Calculated properties

Within r2SCAN+U+rVV10, CdFe2I2Br6 (P-3, #147) is found to have a quadrupole coupling size (I) of 375 MHz, a highest NQR line (I) of 112 MHz, a field gradient Vzz (Br) of 23.1 ×10²¹ V/m², a field gradient's asymmetry (Br) of 0.74, a quadrupole coupling size (Br) of 173 MHz and a highest NQR line (Br) of 93.8 MHz.
CrSbI6 (C2, #5) was studied in r2SCAN+U+rVV10, where its mean Bader basin volume (Cr) equals 11.8 Å³, its mean Bader basin volume (Sb) equals 22.8 Å³ and its mean Bader basin volume (I) equals 45.1 Å³.
Within r²SCAN, Ti2Ni9As (P4/mmm, #123) is found to have a colour CIELAB (L*) of 82, a colour CIELAB (a*) of 1, a colour CIELAB (b*) of -1 and a colour CIELAB (C*) of 1.
Within r²SCAN, Sc2Rh3Ir3B4 (P2/m, #10) is found to have a volume of 13 Å³/atom.
Hf2CrGe2 (P4/mbm, #127) was studied in r²SCAN, where its largest spin moment within a sphere equals 2.78 μB and its best other order less best altermagnet equals -71 meV per magnetic atom.
La5Sn2Sb2 (Cmce, #64) was studied in r2SCAN+rVV10, where its states at Fermi level with spin-orbit coupling equals 0.70 per eV per atom.
Within r²SCAN, Cu3Co3Se8 (R-3m, #166) is found to have a magnetic moment of 0.0 μB/atom.
Na2RhP2 (P4/mbm, #127) was studied in r²SCAN, where its electrons per atom (filled shells, Rh 4d) equals 8.4, its band centre from the Fermi level (filled shells, Rh 4d) equals -2.80 eV, its electrons per atom (filled shells, P 3p) equals 3.8 and its band centre from the Fermi level (filled shells, P 3p) equals -3.79 eV.